Relaxed structures from a DFT study of Cl on C's site in B4C (Cm)

They can include metastable forms and reference structures, such as a clean host or a free molecule. Learned potentials proposed many of the starting structures, and made any amorphous part.

A periodic cell (B96C23Cl, charge +3), relaxed in HSE06:
120
Lattice="-4.8622 0 8.8409 -8.7521 -5.594 -0.0004 8.7521 -5.594 0.0004" pbc="T T T"
B 4.332 -8.387 0.004
B 4.335 -2.804 0.004
B 0.833 -9.753 0.516
B -3.568 -6.96 0.516
B 0.86 -7.045 0.519
B 5.214 -6.957 0.533
B -3.569 -4.23 0.517
B 5.218 -4.232 0.533
B 0.861 -4.142 0.519
B 0.836 -1.435 0.515
B -2.091 -7.51 1.346
B -6.409 -6.501 1.307
B -6.411 -4.69 1.305
B -2.094 -3.68 1.347
B -0.606 -10.279 1.432
B -2.025 -9.296 1.356
B -4.99 -7.475 1.444
B 3.77 -7.49 1.445
B -0.557 -6.507 1.431
B 2.346 -6.502 1.355
B -0.553 -4.677 1.429
B 2.348 -4.689 1.354
B -4.993 -3.711 1.444
B 3.774 -3.698 1.445
B -2.026 -1.895 1.355
B -0.605 -0.908 1.434
B -1.904 -5.58 2.001
B 0.901 -9.745 2.262
B -3.507 -6.966 2.308
B 0.925 -7.024 2.3
B 5.291 -6.969 2.286
B -3.509 -4.22 2.308
B 0.926 -4.162 2.301
B 5.294 -4.217 2.284
B 0.902 -1.443 2.261
B -7.031 -5.594 2.655
B -2.595 -8.39 2.807
B 1.82 -5.593 2.801
B -2.598 -2.795 2.808
B -4.392 -8.392 2.923
B -8.781 -5.594 2.908
B -4.393 -2.793 2.923
C -3.044 -5.591 2.971
B 0.044 -5.594 2.997
C 1.041 -8.395 3.109
C 5.434 -5.593 3.102
C 1.04 -2.792 3.109
B -0.302 -8.409 3.617
B 4.096 -5.592 3.592
B -0.302 -2.776 3.618
Cl -5.744 -5.59 3.974
C -1.647 -8.381 4.092
C 2.748 -5.592 4.092
C -1.647 -2.805 4.091
C -5.09 -8.43 4.418
B 1.9 -8.355 4.431
C -9.481 -5.592 4.401
B -2.462 -5.594 4.428
B 6.301 -5.594 4.423
C -5.09 -2.753 4.42
B 1.901 -2.833 4.429
C -0.706 -5.594 4.458
B -1.585 -1.439 4.949
B -1.587 -9.748 4.95
B -5.92 -7.113 5.019
B -1.579 -7.026 4.964
B 2.79 -6.937 4.964
B -1.579 -4.161 4.966
B 2.792 -4.248 4.962
B -5.917 -4.072 5.02
B -4.449 -9.317 5.787
B -4.42 -7.525 5.795
B -8.831 -6.493 5.764
B -0.078 -6.494 5.8
B -8.831 -4.697 5.763
B -0.078 -4.696 5.796
B -4.419 -3.664 5.799
B -4.449 -1.873 5.785
B -3.022 -10.284 5.858
B -7.409 -7.488 5.865
B 1.344 -7.472 5.874
B -3.031 -6.498 5.854
B -3.031 -4.687 5.851
B -7.409 -3.697 5.867
B 1.344 -3.712 5.875
B -3.021 -0.901 5.86
B -1.511 -9.763 6.697
B -5.88 -6.979 6.724
B -1.518 -7.016 6.706
B 2.859 -6.958 6.711
B -5.88 -4.206 6.724
B -1.517 -4.171 6.708
B 2.859 -4.227 6.708
B -1.51 -1.424 6.695
B -5.013 -8.404 7.23
B -9.397 -5.593 7.21
B -0.645 -5.594 7.236
B -5.012 -2.781 7.231
B -6.813 -8.396 7.338
B -11.187 -5.594 7.321
B -2.438 -5.595 7.329
B -6.813 -2.791 7.34
C -1.383 -8.392 7.522
C -5.759 -5.592 7.523
C 2.977 -5.592 7.533
C -1.38 -2.794 7.521
B -7.133 -5.595 7.931
B -2.728 -8.401 7.982
B 1.63 -5.593 8.008
B -2.726 -2.784 7.981
C -4.068 -8.391 8.512
C -8.45 -5.594 8.502
C 0.295 -5.593 8.527
C -4.065 -2.795 8.511
C -7.549 -8.387 8.817
C -11.924 -5.593 8.802
B -4.858 -5.595 8.811
C -3.167 -5.593 8.82
B 3.852 -5.595 8.84
C -7.551 -2.798 8.817

A periodic cell (B96C23Cl, charge +2, net moment 1 μB), relaxed in HSE06 with forces of up to 0.22 eV/Å left:
120
Lattice="-4.8622 0 8.8409 -8.7521 -5.594 -0.0004 8.7521 -5.594 0.0004" pbc="T T T"
B 4.326 -8.388 0.007
B 8.714 -5.595 0.002
B 4.335 -2.805 0.007
B 0.833 -9.753 0.518
B -3.581 -6.966 0.527
B 0.852 -7.042 0.529
B 5.213 -6.959 0.534
B -3.584 -4.23 0.524
B 5.212 -4.24 0.536
B 0.86 -4.144 0.527
B 0.836 -1.435 0.517
B -2.074 -7.513 1.336
B -6.409 -6.504 1.309
B -6.411 -4.69 1.306
B -2.085 -3.677 1.345
B -0.608 -10.28 1.433
B -2.035 -9.306 1.352
B -4.993 -7.488 1.449
B 3.773 -7.48 1.445
B -0.566 -6.522 1.409
B 2.361 -6.49 1.359
B -0.531 -4.661 1.427
B 2.367 -4.699 1.362
B -4.995 -3.704 1.447
B 3.776 -3.709 1.447
B -2.029 -1.893 1.355
B -0.607 -0.908 1.435
B -1.891 -5.518 1.947
B 0.901 -9.744 2.264
B -3.507 -6.966 2.301
B 0.935 -7.012 2.293
B 5.289 -6.968 2.284
B -3.514 -4.22 2.308
B 0.951 -4.166 2.296
B 5.292 -4.219 2.283
B 0.903 -1.443 2.263
B -7.03 -5.594 2.655
B -2.588 -8.391 2.794
B 1.823 -5.596 2.8
B -2.595 -2.792 2.801
B -4.387 -8.387 2.923
B -8.781 -5.594 2.909
C -3.039 -5.592 2.946
B -4.389 -2.795 2.925
B 0.007 -5.587 2.969
C 1.047 -8.391 3.107
C 5.435 -5.594 3.1
C 1.047 -2.792 3.11
B -0.301 -8.395 3.6
B 4.087 -5.592 3.561
B -0.299 -2.788 3.607
Cl -5.739 -5.591 3.975
C -1.642 -8.384 4.086
C 2.752 -5.594 4.095
C -1.643 -2.804 4.087
C -5.088 -8.428 4.422
B 1.9 -8.356 4.432
C -9.482 -5.593 4.403
B -2.466 -5.594 4.409
C -0.708 -5.593 4.449
B 6.296 -5.595 4.421
C -5.089 -2.755 4.423
B 1.903 -2.831 4.432
B -1.587 -9.749 4.948
B -1.585 -1.439 4.948
B -5.92 -7.111 5.028
B -1.58 -7.023 4.954
B 2.791 -6.938 4.964
B -1.581 -4.165 4.959
B 2.795 -4.249 4.963
B -5.918 -4.074 5.026
B -4.45 -9.314 5.789
B -4.422 -7.521 5.803
B -8.832 -6.493 5.769
B -3.03 -6.497 5.846
B -0.079 -6.493 5.795
B -8.832 -4.699 5.766
B -3.031 -4.69 5.845
B -0.079 -4.698 5.792
B -4.422 -3.668 5.804
B -4.45 -1.876 5.787
B -3.023 -10.284 5.855
B -7.41 -7.488 5.868
B 1.344 -7.472 5.873
B -7.41 -3.698 5.868
B 1.345 -3.713 5.874
B -3.024 -0.902 5.857
B -1.514 -9.764 6.695
B -5.888 -6.974 6.736
B -1.519 -7.016 6.698
B 2.857 -6.96 6.712
B -5.888 -4.211 6.733
B -1.518 -4.173 6.703
B 2.858 -4.225 6.71
B -1.513 -1.425 6.694
B -5.013 -8.402 7.234
B -9.399 -5.594 7.211
B -0.646 -5.596 7.231
B -5.013 -2.783 7.233
B -6.816 -8.397 7.342
B -11.188 -5.594 7.318
B -2.436 -5.596 7.324
B -6.816 -2.794 7.341
C -1.387 -8.392 7.519
C -5.776 -5.59 7.542
C 2.974 -5.593 7.535
C -1.382 -2.797 7.519
B -2.729 -8.393 7.989
B 1.628 -5.593 8.016
B -2.724 -2.791 7.989
B -7.12 -5.594 8.073
C -4.067 -8.392 8.517
C -8.483 -5.597 8.514
C 0.29 -5.598 8.524
C -4.064 -2.793 8.513
C -7.546 -8.392 8.822
C -11.924 -5.593 8.802
B -4.832 -5.591 8.802
C -3.159 -5.598 8.811
C -7.551 -2.805 8.819

A periodic cell (B96C23Cl, charge +3), relaxed in DD-RSH-CAM:
120
Lattice="-4.8622 0 8.8409 -8.7521 -5.594 -0.0004 8.7521 -5.594 0.0004" pbc="T T T"
B 4.332 -8.387 0.003
B 4.335 -2.804 0.003
B 0.832 -9.751 0.516
B -3.568 -6.958 0.516
B 0.86 -7.046 0.518
B 5.213 -6.956 0.533
B -3.569 -4.232 0.517
B 5.218 -4.234 0.533
B 0.86 -4.141 0.518
B 0.836 -1.436 0.515
B -2.091 -7.51 1.345
B -6.409 -6.501 1.307
B -6.41 -4.69 1.304
B -2.094 -3.68 1.347
B -0.606 -10.278 1.433
B -2.025 -9.296 1.356
B -4.991 -7.474 1.444
B 3.77 -7.489 1.444
B -0.557 -6.509 1.431
B 2.346 -6.503 1.355
B -0.553 -4.675 1.429
B 2.348 -4.688 1.353
B -4.994 -3.711 1.444
B 3.773 -3.699 1.445
B -2.025 -1.895 1.354
B -0.606 -0.909 1.434
B -1.905 -5.58 2.002
B 0.902 -9.744 2.263
B -3.509 -6.964 2.31
B 0.926 -7.026 2.301
B 5.292 -6.968 2.286
B -3.511 -4.221 2.31
B 0.927 -4.161 2.302
B 5.295 -4.218 2.285
B 0.904 -1.444 2.262
B -7.03 -5.594 2.656
B -2.595 -8.389 2.808
B 1.821 -5.593 2.803
B -2.598 -2.795 2.81
B -4.393 -8.393 2.925
B -8.781 -5.594 2.911
B -4.394 -2.792 2.926
C -3.045 -5.591 2.972
B 0.044 -5.594 3
C 1.042 -8.395 3.109
C 5.436 -5.593 3.102
C 1.042 -2.792 3.109
B -0.302 -8.409 3.617
B 4.097 -5.592 3.593
B -0.302 -2.776 3.618
Cl -5.741 -5.589 3.973
C -1.647 -8.381 4.091
C 2.748 -5.592 4.092
C -1.648 -2.805 4.091
C -5.09 -8.43 4.417
B 1.9 -8.355 4.429
C -9.481 -5.592 4.4
B -2.463 -5.594 4.427
B 6.301 -5.594 4.421
C -5.09 -2.753 4.418
B 1.901 -2.832 4.427
C -0.707 -5.594 4.457
B -1.586 -1.44 4.949
B -1.588 -9.747 4.95
B -5.92 -7.111 5.018
B -1.58 -7.027 4.963
B 2.789 -6.936 4.964
B -1.58 -4.16 4.965
B 2.792 -4.249 4.962
B -5.917 -4.074 5.019
B -4.449 -9.317 5.786
B -4.419 -7.524 5.795
B -8.831 -6.493 5.764
B -0.078 -6.495 5.799
B -8.831 -4.697 5.762
B -0.078 -4.695 5.795
B -4.418 -3.665 5.798
B -4.449 -1.872 5.784
B -3.022 -10.283 5.858
B -7.41 -7.486 5.864
B 1.343 -7.471 5.874
B -3.032 -6.499 5.854
B -3.032 -4.686 5.851
B -7.41 -3.698 5.866
B 1.343 -3.713 5.875
B -3.022 -0.902 5.86
B -1.511 -9.761 6.697
B -5.879 -6.977 6.724
B -1.517 -7.018 6.706
B 2.859 -6.957 6.711
B -5.879 -4.208 6.724
B -1.516 -4.17 6.708
B 2.859 -4.228 6.709
B -1.509 -1.425 6.696
B -5.013 -8.404 7.231
B -9.397 -5.593 7.211
B -0.645 -5.594 7.237
B -5.012 -2.781 7.232
B -6.814 -8.395 7.34
B -11.187 -5.594 7.324
B -2.438 -5.595 7.331
B -6.814 -2.791 7.342
C -1.382 -8.392 7.522
C -5.758 -5.592 7.522
C 2.978 -5.592 7.533
C -1.378 -2.794 7.521
B -7.133 -5.594 7.931
B -2.728 -8.401 7.983
B 1.631 -5.593 8.008
B -2.725 -2.784 7.981
C -4.068 -8.391 8.511
C -8.45 -5.594 8.502
C 0.295 -5.593 8.527
C -4.065 -2.795 8.511
C -7.55 -8.386 8.815
C -11.924 -5.593 8.801
B -4.858 -5.595 8.809
C -3.167 -5.593 8.818
B 3.852 -5.595 8.839
C -7.552 -2.797 8.815

A periodic cell (B96C23Cl, charge +2, net moment 1 μB), relaxed in DD-RSH-CAM with forces of up to 0.20 eV/Å left:
120
Lattice="-4.8622 0 8.8409 -8.7521 -5.594 -0.0004 8.7521 -5.594 0.0004" pbc="T T T"
B 4.326 -8.389 0.006
B 8.715 -5.595 0.001
B 4.335 -2.805 0.005
B 0.832 -9.752 0.518
B -3.582 -6.964 0.527
B 0.852 -7.044 0.529
B 5.213 -6.957 0.534
B -3.584 -4.232 0.524
B 5.212 -4.241 0.536
B 0.859 -4.142 0.527
B 0.836 -1.436 0.516
B -2.074 -7.513 1.335
B -6.408 -6.505 1.308
B -6.41 -4.69 1.306
B -2.084 -3.677 1.345
B -0.609 -10.279 1.434
B -2.034 -9.306 1.352
B -4.994 -7.487 1.449
B 3.772 -7.479 1.445
B -0.567 -6.523 1.409
B 2.362 -6.491 1.358
B -0.532 -4.659 1.427
B 2.368 -4.698 1.362
B -4.996 -3.704 1.447
B 3.775 -3.711 1.447
B -2.028 -1.892 1.355
B -0.607 -0.909 1.435
B -1.895 -5.519 1.945
B 0.903 -9.743 2.265
B -3.508 -6.965 2.303
B 0.936 -7.013 2.293
B 5.29 -6.966 2.284
B -3.515 -4.221 2.31
B 0.952 -4.165 2.296
B 5.293 -4.221 2.283
B 0.905 -1.445 2.264
B -7.029 -5.595 2.657
B -2.588 -8.391 2.796
B 1.823 -5.596 2.801
B -2.594 -2.792 2.802
B -4.387 -8.388 2.925
B -8.781 -5.594 2.912
C -3.04 -5.592 2.947
B -4.39 -2.795 2.927
B 0.007 -5.588 2.972
C 1.048 -8.391 3.107
C 5.436 -5.594 3.1
C 1.048 -2.792 3.11
B -0.3 -8.395 3.6
B 4.088 -5.592 3.561
B -0.299 -2.788 3.606
Cl -5.737 -5.59 3.974
C -1.642 -8.384 4.086
C 2.752 -5.593 4.094
C -1.643 -2.804 4.086
C -5.088 -8.428 4.421
B 1.9 -8.357 4.43
C -9.482 -5.593 4.401
B -2.467 -5.594 4.407
C -0.709 -5.593 4.448
B 6.296 -5.595 4.42
C -5.089 -2.754 4.421
B 1.903 -2.83 4.431
B -1.587 -9.747 4.947
B -1.585 -1.441 4.947
B -5.92 -7.109 5.027
B -1.58 -7.024 4.954
B 2.791 -6.937 4.964
B -1.582 -4.164 4.958
B 2.794 -4.25 4.962
B -5.918 -4.075 5.025
B -4.45 -9.314 5.789
B -4.422 -7.52 5.803
B -8.832 -6.494 5.768
B -3.031 -6.497 5.846
B -0.079 -6.493 5.794
B -8.832 -4.699 5.765
B -3.032 -4.69 5.845
B -0.079 -4.697 5.791
B -4.421 -3.669 5.804
B -4.45 -1.875 5.787
B -3.024 -10.284 5.855
B -7.41 -7.487 5.868
B 1.343 -7.471 5.872
B -7.411 -3.699 5.868
B 1.344 -3.714 5.874
B -3.025 -0.902 5.858
B -1.513 -9.762 6.695
B -5.887 -6.972 6.736
B -1.518 -7.018 6.699
B 2.857 -6.959 6.713
B -5.887 -4.213 6.733
B -1.517 -4.171 6.703
B 2.859 -4.227 6.711
B -1.512 -1.427 6.695
B -5.013 -8.402 7.236
B -9.399 -5.594 7.212
B -0.646 -5.596 7.232
B -5.013 -2.783 7.235
B -6.817 -8.397 7.343
B -11.189 -5.594 7.32
B -2.437 -5.596 7.326
B -6.816 -2.794 7.343
C -1.386 -8.392 7.519
C -5.775 -5.59 7.542
C 2.975 -5.592 7.536
C -1.381 -2.797 7.519
B -2.728 -8.393 7.989
B 1.629 -5.593 8.016
B -2.723 -2.791 7.989
B -7.119 -5.594 8.073
C -4.067 -8.392 8.516
C -8.483 -5.597 8.513
C 0.29 -5.598 8.523
C -4.064 -2.793 8.513
C -7.546 -8.391 8.821
C -11.924 -5.593 8.801
B -4.832 -5.591 8.801
C -3.159 -5.598 8.809
C -7.551 -2.805 8.818
